Computed values

With HSE06 on r2SCAN+rVV10 geometries, we obtain for Mg-Hf co-doped h-BN-like GaN (8.33% Mg, 8.33% Hf of cation sites), constrained to be planar (on a wurtzite-phase (0001) template at 0% epitaxial strain, single quasirandom Ga40Mg4Hf4N48 supercell) (remark: not checked against measurements) a valence band offset (this phase's VBM minus the wurtzite film's, aligned on the anions) of 0.49 eV and an anion-aligned CBM shift from the wurtzite film of 0.23 eV.

Calculations on layered hexagonal (held flat) ZnO with Ca on 8.33% of the cation sites (clamped to the wurtzite phase's (0001) plane at -2% biaxial strain, one quasi-random Zn44Ca4O48 cell) with HSE06 on r2SCAN+rVV10 geometries (remark: not checked against measurements) yield a valence band offset (this phase's VBM minus the wurtzite film's, aligned on the anions) of 0.07 eV and an anion-aligned CBM shift from the wurtzite film of 0.06 eV.